Simulation summary

r²SCAN+SOC gives Ca1 Cl6 Cr1 (R-3) a net magnetic moment of 0.25 μB/atom.